## CaWO4 (I41/a), -2% uniaxial strain along [001]
GGA-PBEsol results
frequency of the lowest Γ-point optical mode (negative values denote imaginary frequencies): 80.87 cm⁻¹
average high-frequency dielectric constant: 3.974
polarization-averaged long-wavelength refractive index: 1.994
refractive index difference n_e − n_o: 0.017
observed: unstrained CaWO4 (scheelite, I41/a): electronic permittivity 3.75 (along c), size of the birefringence 0.017 (single crystal, natural gem mineral); unstrained CaWO4 (tetragonal, I41/a): refractive index 1.92 (anisotropic)

## zircon-type yttrium orthovanadate, -4.5% isotropic strain within the (001) plane
r²SCAN results
unit cell dimension a: 6.808 Å
c-axis length: 6.482 Å
volumetric mass density: 4.507 g cm⁻³
nearest-neighbor distance averaged over all atoms: 1.775 Å
min. Y–1NN distance: 2.188 Å
maximum first-shell Y–neighbour separation r_max: 2.481 Å
observed: unstrained YVO4 (I41/amd): a = 7.119, c = 6.29 Å (single crystal, 300 K), density 4.22 g/cm³ (298 K)

## tetragonal LaHf2Zn (P4/mmm)
SevenNet-l3i5 (machine-learned potential) results
c44: 30.11 GPa
ν_H: 0.376
longitudinal sound velocity v_l (polycrystalline): 3.256 km/s
v_t (polycrystal): 1.452 km/s
elastic Debye temperature θ_D: 170.4 K

## trigonal GeSi6C (P3m1)
r²SCAN results
volume: 18 Å³ per atom